Computed values

rev-vdW-DF2 with HSE06 band edges run on Si2ON2 (Cmc2_1, no. 36), vanadium atom occupying a Si lattice site, Δμi = 0 for all elements, relative to the elemental phases (remark: not checked against measurements) finished: formation energy with the Fermi level at midgap = 1.97 eV, stable charge state q at midgap EF = 0.00 e
HSE run on 2H-WSe2 (P63/mmc), F on Se's site, with the pure elements as reservoirs (remark: not checked against measurements) finished: formation energy with the Fermi level at midgap = -0.15 eV, stable charge state q at midgap EF = 0.00 e, E_f(q = +1, EF = E_VBM) = -0.87 eV, E_f(q = 0, EF = E_VBM) = -0.15 eV, E_f(q = -1, EF = E_VBM) = 1.26 eV
rev-vdW-DF2 with HSE06 band edges run on monoclinic As2Se3 (P21/c), interstitial Cu, with the pure elements as reservoirs (remark: a lower state may be missing; not checked against measurements) finished: formation energy with the Fermi level at midgap = 0.22 eV, stable charge state q at midgap EF = 1 e
rev-vdW-DF2 with HSE06 band edges run on trigonal Te (P3121), interstitial Cl, with the pure elements as reservoirs (remark: an unsure finite-size correction; a lower state may be missing; not converged with the cell's size; not checked against measurements) finished: formation energy with the Fermi level at midgap = 0.36 eV, stable charge state q at midgap EF = 1 e
r²SCAN with HSE06 band edges run on ordered Hf0.5Zr0.5O2 (P-1, no. 2), As atom occupying an O lattice site, ordered alloy, Wyckoff position 2i with 1 Hf, 2 Zr and 1 O neighbors at an average distance of 2.20 Å, chemical potentials of the pure elements (remark: not checked against measurements) finished: formation energy with the Fermi level at midgap = 8.22 eV, stable charge state q at midgap EF = 1 e
r²SCAN with HSE06 band edges run on alpha-Si3N4, Hf atom occupying a Si lattice site, Wyckoff 6c, CN = 4 (N), d_avg = 1.74 Å, μi = μi(elemental phase) (remark: not converged with the cell's size; not checked against measurements) finished: formation energy with the Fermi level at midgap = 0.25 eV, stable charge state q at midgap EF = 0.00 e
HSE run on GeSi3 (P-4m2), Zr on Si's site, an ordered alloy, on the 2g site with 2 Si + 2 Ge neighbours at a mean 2.38 Å, with the pure elements as reservoirs (remark: a hybrid suits this metal reservoir poorly; not checked against measurements) finished: formation energy with the Fermi level at midgap = 2.01 eV, stable charge state q at midgap EF = 0.00 e, E_f(q = 0, EF = E_VBM) = 2.01 eV
rev-vdW-DF2 with HSE06 band edges run on 3R-MoS2 (R3m, no. 160), C in an interstitial position, Δμi = 0 for all elements, relative to the elemental phases (remark: a lower state may be missing; not checked against measurements) finished: formation energy with the Fermi level at midgap = 3.75 eV, stable charge state q at midgap EF = 0.00 e
HSE run on CuAu-ordered Ga0.5Al0.5As (P-4m2, no. 115), Co atom occupying an Al lattice site, chemically ordered alloy, elemental reservoirs (Δμi = 0 for all species) (remark: a hybrid suits this metal reservoir poorly; not checked against measurements) finished: formation energy with the Fermi level at midgap = 0.98 eV, stable charge state q at midgap EF = -1 e, E_f(q = 0, EF = E_VBM) = 1.66 eV, E_f(q = -1, EF = E_VBM) = 1.90 eV
r²SCAN with HSE06 band edges run on tetragonal TiPbO3 (P4mm, no. 99), Co in an interstitial position, Δμi = 0 for all elements, relative to the elemental phases (remark: a lower state may be missing; not checked against measurements) finished: formation energy with the Fermi level at midgap = 1.02 eV, stable charge state q at midgap EF = 2 e
r²SCAN with HSE06 band edges run on monoclinic HfO2 (P21/c), C on Hf's site, in the growth that favours it most, with chemical potentials relative to the elements of -1.89 eV for C and -9.21 eV for Hf (remark: not checked against measurements) finished: formation energy with the Fermi level at midgap = 2.19 eV
rev-vdW-DF2 with HSE06 band edges run on Al3YN4 (Cm, no. 8), Cr atom occupying an Al lattice site, ordered alloy, Wyckoff position 2a, coordinated by 4 N at an average distance of 1.95 Å, chemical potentials referenced to the elemental phases (remark: not checked against measurements) finished: formation energy with the Fermi level at midgap = 2.34 eV, stable charge state q at midgap EF = 1 e
HSE run on MgAl2O4 spinel (Fd-3m), interstitial Na, with the pure elements as reservoirs (remark: a lower state may be missing; not checked against measurements) finished: formation energy with the Fermi level at midgap = 2.43 eV, stable charge state q at midgap EF = 1 e, E_f(q = +1, EF = E_VBM) = -1.17 eV
r²SCAN with HSE06 band edges run on cubic Sc2O3 (Ia-3, no. 206), H in an interstitial position, Δμi = 0 for all elements, relative to the elemental phases (remark: a lower state may be missing; not checked against measurements) finished: formation energy with the Fermi level at midgap = 0.24 eV, stable charge state q at midgap EF = 1 e
r²SCAN with HSE06 band edges run on GaN, Au in an interstitial position, Δμi = 0 for all elements, relative to the elemental phases (remark: a lower state may be missing; not checked against measurements) finished: formation energy with the Fermi level at midgap = 6.95 eV, stable charge state q at midgap EF = 1 e
HSE run on 1T-HfS2 (P-3m1), Ta on Hf's site, with the pure elements as reservoirs (remark: a hybrid suits this metal reservoir poorly; not checked against measurements) finished: formation energy with the Fermi level at midgap = 1.83 eV, stable charge state q at midgap EF = 1 e, E_f(q = +1, EF = E_VBM) = 0.91 eV, E_f(q = 0, EF = E_VBM) = 2.39 eV, E_f(q = -1, EF = E_VBM) = 4.10 eV
r²SCAN with HSE06 band edges run on AlN, Na atom occupying an Al lattice site, Δμi = 0 for all elements, relative to the elemental phases (remark: not converged with the cell's size; not checked against measurements) finished: formation energy with the Fermi level at midgap = 5.54 eV, stable charge state q at midgap EF = -2 e
r²SCAN+rVV10 with HSE06 band edges run on hexagonal MoTe2, Ta atom occupying a Mo lattice site, Δμi = 0 for all elements, relative to the elemental phases (remark: not checked against measurements) finished: formation energy with the Fermi level at midgap = -0.45 eV, stable charge state q at midgap EF = -1 e
r²SCAN with HSE06 band edges run on Cu2O (Pn-3m), Pt on Cu's site, with the pure elements as reservoirs (remark: not checked against measurements) finished: formation energy with the Fermi level at midgap = 0.84 eV, stable charge state q at midgap EF = 0.00 e
r²SCAN with HSE06 band edges run on ZrO2 (P4_2/nmc, no. 137), Ru in an interstitial position, Δμi = 0 for all elements, relative to the elemental phases (remark: a lower state may be missing; not checked against measurements) finished: formation energy with the Fermi level at midgap = 3.27 eV, stable charge state q at midgap EF = 2 e
HSE run on InAs, F in an interstitial position, Δμi = 0 for all elements, relative to the elemental phases (remark: a lower state may be missing; not checked against measurements) finished: formation energy with the Fermi level at midgap = -2.00 eV, stable charge state q at midgap EF = -1 e, E_f(q = +1, EF = E_VBM) = -1.86 eV, E_f(q = -1, EF = E_VBM) = -1.79 eV
rev-vdW-DF2 with HSE06 band edges run on zinc-blende GaAs (F-43m), Mn on Ga's site, with the pure elements as reservoirs (remark: not checked against measurements) finished: formation energy with the Fermi level at midgap = 1.13 eV, stable charge state q at midgap EF = -1 e
rev-vdW-DF2 with HSE06 band edges run on HfSiO4 (I4_1/amd, no. 141), P in an interstitial position, Δμi = 0 for all elements, relative to the elemental phases (remark: a lower state may be missing; not checked against measurements) finished: formation energy with the Fermi level at midgap = 6.60 eV, stable charge state q at midgap EF = 1 e
HSE run on ZnSe, Ge atom occupying a Se lattice site, Δμi = 0 for all elements, relative to the elemental phases (remark: not checked against measurements) finished: formation energy with the Fermi level at midgap = 4.18 eV, stable charge state q at midgap EF = 0.00 e, E_f(q = +2, EF = E_VBM) = 2.87 eV, E_f(q = +1, EF = E_VBM) = 3.48 eV, E_f(q = 0, EF = E_VBM) = 4.18 eV, E_f(q = -1, EF = E_VBM) = 5.61 eV